Calculated properties

Hf2N2Se (Immm); WC (remark: doubtful); mean electron effective mass: 0.39 m_e
rubidium beryllium arsenide (RbBe4As3) (P4/mmm); HSE; calculated band gap: 1.09 eV
Al3Sn (Pm-3m); r²SCAN; formation energy: 0.23 eV/atom
intermetallic Ta7Al (Cmmm), constrained to the V7Al lattice; HSE; density of states within about 0.2 eV of the Fermi level: 0.512 states/eV per atom